First-principles data

formula & case & theory & remark & lower limit of log10 of the uptake rate on Mo(110) over that on dried SiO2 (400 °C) & lower limit of log10 of the uptake rate on Mo(110) over that on dried SiO2 (550 °C) & upper limit of log10 of the uptake rate on Mo(110) over that on dried SiO2 (400 °C) & upper limit of log10 of the uptake rate on Mo(110) over that on dried SiO2 (550 °C) \\
\hline
bare Mo(110) versus dried amorphous SiO2, with strained, exposed Si and 1.4 free OH per nm² & initial uptake of MoCl5 after the inhibitor (dimethylamino)trimethylsilane (100 Pa; a full layer wherever it stays), precursor partial pressure 10 Pa & transition-state theory on optB88-vdW//r2SCAN+rVV10 (no better than guessing on published processes) & r2SCAN+rVV10 missed its lab check on sticking probabilities; first steps on ideal surfaces, not a film's selectivity; one patch of a glass that a learned potential made; the limits are for a further step that takes 1 s or no time; the slab has a lower form; this approach missed its lab check on selectivity; uptake on Mo(110) may be too high & 5.8 & 5.7 & 8.9 & 10.4 \\